| crystal | symmetry | system | functional | remark | result |
|---|---|---|---|---|---|
| SrNb2O4 | #57 | point defect Cl_O, 4d position, fractional coordinates 0.49, 0.65, 0.25, optimal growth conditions for forming this defect | r2SCAN with HSE06 band edges | further charges may be stable | formation energy at the VBM for charge state +1 2.13 eV; formation energy at the VBM for charge state 0 2.65 eV; formation energy at the VBM for charge state -1 3.53 eV |
| K3Al2As3 | #11 | point defect Si_Al, under the most favorable growth conditions for the defect | r2SCAN+rVV10 with HSE06 band edges | - | formation energy at the VBM for charge state +1 -0.21 eV; formation energy at the VBM for charge state 0 1.31 eV; formation energy at the VBM for charge state -1 2.98 eV |
| NaLi3SiO4 | #88 | point defect Na_Li, at (0.03, 0.09, 0.56), Wyckoff 16f, defect E_form minimized over allowed chemical potentials | r2SCAN with HSE06 band edges | - | formation energy at the VBM for charge state +1 -0.73 eV; formation energy at the VBM for charge state 0 0.37 eV |
| CdGa4As4Se | #160 | point defect Sm_Cd, under the most favorable growth conditions for the defect | r2SCAN with HSE06 band edges | - | formation energy at the VBM for charge state +1 0.89 eV; formation energy at the VBM for charge state 0 1.99 eV |
| chalcopyrite CuAlSe2 | - | point defect V_Cu, under the most favorable growth conditions for the defect | r2SCAN with HSE06 band edges | - | formation energy at the VBM for charge state 0 0.52 eV; formation energy at the VBM for charge state -1 0.63 eV |
| Sr3Al2P4 | #15 | point defect S_P, at (0.16, 0.08, 0.58), Wyckoff 8f, defect E_form minimized over allowed chemical potentials | r2SCAN with HSE06 band edges | - | formation energy at the VBM for charge state +1 -0.36 eV; formation energy at the VBM for charge state 0 1.57 eV |
| BiSe2 | #12 | point defect Br_Se, 4i site at (0.31, 0, 0.38), under the growth conditions most favorable for the defect | r2SCAN+rVV10 with HSE06 band edges | - | formation energy at the VBM for charge state +1 0.02 eV; formation energy at the VBM for charge state 0 0.81 eV |
| CdInAsS | #160 | point defect H_i, under the most favorable growth conditions for the defect | r2SCAN+rVV10 with HSE06 band edges | - | formation energy at the VBM for charge state +1 0.88 eV; formation energy at the VBM for charge state 0 1.79 eV; formation energy at the VBM for charge state -1 2.93 eV |
| WO3 | #14 | point defect H_i, under the most favorable growth conditions for the defect | r2SCAN with HSE06 band edges | - | formation energy at the VBM for charge state +1 -2.52 eV; formation energy at the VBM for charge state 0 0.56 eV |
| HgBeSe2 | I-42d | Co on Hg's site, in the growth that favours it most | r2SCAN with HSE06 band edges | - | formation energy at the VBM for charge state +1 0.42 eV; formation energy at the VBM for charge state 0 0.08 eV; formation energy at the VBM for charge state -1 1.93 eV |
| Cu2MgSiS4 | #31 | point defect V_Cu, under the most favorable growth conditions for the defect | r2SCAN with HSE06 band edges | - | formation energy at the VBM for charge state 0 1.35 eV; formation energy at the VBM for charge state -1 1.56 eV |
| ordered Sb2Se0.75S2.25 | #2 | point defect Se_Sb, 2i site at (0.36, 0.17, 0.47), under the growth conditions most favorable for the defect | r2SCAN+rVV10 with HSE06 band edges | - | formation energy at the VBM for charge state +1 0.24 eV; formation energy at the VBM for charge state -1 1.31 eV |